Within r²SCAN+rVV10, ZrWSe₄ (No. 160) (2 + 2 superlattice) is found to have a density of states within about 0.4 eV of the Fermi level of 0.241 states/eV per atom, a shear modulus (Hill average) of 24.62 GPa, a Young's modulus (Hill average) of 62.29 GPa, an elastic constant C11 of 146.8 GPa, an elastic constant C12 of 56.13 GPa and an elastic constant C13 of 9.64 GPa.

AuCuAgS₂ (No. 123) (1 + 1 superlattice) was studied in DFT (r2SCAN), where its density of states within about 0.4 eV of the Fermi level equals 0.210 states/eV per atom.

Within DFT (r2SCAN), Ta2NbMo3 (C2/m) is found to have a density of states within about 0.4 eV of the Fermi level of 0.693 states/eV per atom.

FePdNi2 (P4/mmm) was studied in WC, where its density of states within about 0.4 eV of the Fermi level equals 0.909 states/eV per atom, its spin polarisation near the Fermi level equals -59.72 % and its largest spin moment on one atom equals 2.995 μB.

VNiSi (No. 194) was studied in DFT (LDA), where its density of states within about 0.4 eV of the Fermi level equals 0.992 states/eV per atom.

Within DFT (r2SCAN), Ni2Pd2Au (Pmmn) (2 + 2 superlattice) is found to have a density of states within about 0.4 eV of the Fermi level of 1.005 states/eV per atom, a spin polarisation near the Fermi level of -71.64 % and a largest spin moment on one atom of 0.930 μB.

Within DFT (LDA), PtAu3 (R-3m) is found to have a density of states within about 0.4 eV of the Fermi level of 0.406 states/eV per atom.

Within DFT (LDA), D022 NbAl₃ (No. 139) is found to have a density of states within about 0.4 eV of the Fermi level of 0.179 states/eV per atom.